First-principles data

InGaAs2, recoiling As atom, CuAu-ordered zinc blende structure, bonded to 2 Ga and 2 In, 144-atom cell at 0 K, kicked along [1 -0.03 0.14], 47° from pointing at a bonded neighbour, on a line that passes 1.8 Å from the Ga atom 4.5 Å ahead, one trajectory after a recoil of 11.9 eV by r²SCAN molecular dynamics => potential energy relative to the perfect crystal at 61.21 fs 7.07 eV, potential energy relative to the perfect crystal at 93.88 fs 8.86 eV, potential energy relative to the perfect crystal at 138.45 fs 9.02 eV, potential energy relative to the perfect crystal at 205.95 fs 9.31 eV, potential energy relative to the perfect crystal at 303.45 fs 8.47 eV, potential energy relative to the perfect crystal at 453.45 fs 8.10 eV
Sb<sub>2</sub>Te<sub>3</sub> (antimony tritelluride), Sb PKA, tetradymite structure, recoil atom with 6 Te bonds, 140-atom supercell at 0 K, r2SCAN+rVV10 equilibrium lattice, kicked along [-0.07 1 -0.93 -0.04], 44° off the nearest bond, line of flight 2.0 Å from the Sb atom 3.8 Å ahead, one trajectory, recoil energy 9.95 eV by r²SCAN molecular dynamics => potential energy relative to the perfect crystal at 79.49 fs 3.70 eV, potential energy relative to the perfect crystal at 114.15 fs 6.01 eV, potential energy relative to the perfect crystal at 173.26 fs 6.80 eV, potential energy relative to the perfect crystal at 255.76 fs 6.96 eV, potential energy relative to the perfect crystal at 383.26 fs 6.26 eV, potential energy relative to the perfect crystal at 578.26 fs 5.58 eV